Calculated properties

crystal  space group  case  method  remark  result
monoclinic Ca₂Cu₃PdGe₂P₂  C2  (001) in-plane biaxial strain of +2.4%  r2SCAN  -  atomic volume 17.1 Å^3/atom
orthorhombic magnesium indium telluride  Ama2  -  LDA  doubtful: it includes the strain energy of another functional's geometry  ΔH_f -0.41 eV/atom